crystal  case  theory  remark  binding energy (positive if bound) relative to a free O atom (charge -1 before and after) [eV]  binding energy (positive if bound) relative to a free O atom (Fermi level at the VBM of Si) [eV]  binding energy (positive if bound) relative to a free O atom (Fermi level at mid-gap of Si) [eV]  binding energy (positive if bound) relative to a free O atom (Fermi level at the CBM of Si) [eV]
Si4O5N2 on Si(001)  Si dangling bond (backed by three Si, a model of the Pb1 centre) with added O near the interface, 1.1 Å into the Si from interface 2  r²SCAN  one site in one model; the site was built around H, so may be tight; a lower structure may be missing; the passivant also bonds to other atoms; not checked against measurements  6.12  5.24  5.62  6.00